crystal & symmetry & system & measured & functional & result \\
\hline
Sb2SiS5 & P-1 & - & - & r2SCAN+rVV10 & calculated density 3.54 g cm⁻³; signed distance to the hull of all other phases (positive above) 63 meV/atom; E_coh 3.64 eV atom⁻¹ \\
InSbO4 & I41md & no spin & InSbO4 (tetragonal, P42/mnm): density 6.89 g/cm³ (calculated from lattice parameters) & r²SCAN & calculated density 6.78 g cm⁻³; E_coh 4.40 eV atom⁻¹ \\
MgW2CoP4 & P21/m & - & - & r2SCAN+rVV10 & calculated density 8.18 g cm⁻³; signed distance to the hull of all other phases (positive above) 94 meV/atom; E_coh 5.18 eV atom⁻¹; DOS at E_F 0.37 per eV per atom \\
Cu3NiO5 & P63/mmc & - & - & r2SCAN+U & calculated density 5.82 g cm⁻³; signed distance to the hull of all other phases (positive above) 142 meV/atom; DOS at E_F 0.32 per eV per atom \\
ScPdAs & F-43m & - & - & r²SCAN & calculated density 6.64 g cm⁻³; signed distance to the hull of all other phases (positive above) 70 meV/atom; E_coh 4.81 eV atom⁻¹ \\
BiGaTiS5 & P-1 & - & - & r2SCAN+rVV10 & calculated density 4.45 g cm⁻³; signed distance to the hull of all other phases (positive above) 58 meV/atom; E_coh 4.14 eV atom⁻¹ \\
Nb2SiO7 & F222 & - & - & r2SCAN+rVV10 & calculated density 3.78 g cm⁻³; signed distance to the hull of all other phases (positive above) 97 meV/atom; E_coh 6.70 eV atom⁻¹ \\
CaCuN & P42/mmc & - & - & r²SCAN & calculated density 4.31 g cm⁻³; signed distance to the hull of all other phases (positive above) -62 meV/atom; E_coh 4.25 eV atom⁻¹ \\
RbCeHgO3 & C2/m & - & - & r²SCAN & calculated density 6.73 g cm⁻³; signed distance to the hull of all other phases (positive above) 62 meV/atom; E_coh 4.56 eV atom⁻¹ \\
Be2SiO4 & Pnma & no spin & Be2SiO4 (phenacite, R-3): density 2.96 g/cm³ (from X-ray cell) & r²SCAN & calculated density 2.99 g cm⁻³; E_coh 6.29 eV atom⁻¹ \\
stannite Cu2CoGeS4 & - & - & density 4.348 g/cm³ (tetragonal, X-ray density) & r²SCAN & calculated density 4.43 g cm⁻³; signed distance to the hull of all other phases (positive above) -7 meV/atom; E_coh 3.97 eV atom⁻¹ \\
PdC & P3 & - & - & r2SCAN+rVV10 & calculated density 8.23 g cm⁻³; signed distance to the hull of all other phases (positive above) 68 meV/atom; E_coh 6.01 eV atom⁻¹; DOS at E_F 0.59 per eV per atom \\
Ir6Ge & P4/mmm & - & - & r²SCAN & calculated density 19.41 g cm⁻³; signed distance to the hull of all other phases (positive above) 180 meV/atom; E_coh 6.58 eV atom⁻¹; DOS at E_F 0.86 per eV per atom \\
CuZrO3 & P-1 & - & - & r²SCAN & calculated density 5.89 g cm⁻³; signed distance to the hull of all other phases (positive above) 70 meV/atom; E_coh 6.10 eV atom⁻¹ \\
SbAs & R-3m & - & SbAs (allemontite, R-3m): density 6.2 g/cm³ & r2SCAN+rVV10 & calculated density 6.27 g cm⁻³; E_coh 2.93 eV atom⁻¹; DOS at E_F 0.067 per eV per atom \\
NiSbO(PO4) & P21/c & - & - & r2SCAN+U+rVV10 & calculated density 4.87 g cm⁻³; signed distance to the hull of all other phases (positive above) 29 meV/atom \\
MgAl3GeN5 & P21 & - & - & r²SCAN & calculated density 3.77 g cm⁻³; signed distance to the hull of all other phases (positive above) 8 meV/atom; E_coh 5.30 eV atom⁻¹ \\
NiGaSbS4 & Pbca & - & - & r2SCAN+rVV10 & calculated density 4.65 g cm⁻³; signed distance to the hull of all other phases (positive above) 46 meV/atom; E_coh 3.81 eV atom⁻¹ \\
ZrSn2O4 & C2/m & - & - & r2SCAN+rVV10 & calculated density 5.66 g cm⁻³; signed distance to the hull of all other phases (positive above) 116 meV/atom; E_coh 5.82 eV atom⁻¹ \\
AlRuVO5 & P2/c & - & - & r2SCAN+U & calculated density 5.63 g cm⁻³; signed distance to the hull of all other phases (positive above) 50 meV/atom; DOS at E_F 0.09 per eV per atom \\
Ba3La2Sb4 & C2221 & - & - & r²SCAN & calculated density 5.67 g cm⁻³; signed distance to the hull of all other phases (positive above) 31 meV/atom; E_coh 4.08 eV atom⁻¹ \\
ScFe2GeC & Cmcm & - & - & r²SCAN & calculated density 6.14 g cm⁻³; E_coh 5.28 eV atom⁻¹; DOS at E_F 0.321 per eV per atom \\
YZn2MoO6 & P21/c & - & - & r²SCAN & calculated density 5.15 g cm⁻³; signed distance to the hull of all other phases (positive above) 169 meV/atom; E_coh 5.23 eV atom⁻¹ \\
La7B & R-3 & - & - & r²SCAN & calculated density 5.88 g cm⁻³; E_coh 4.16 eV atom⁻¹ \\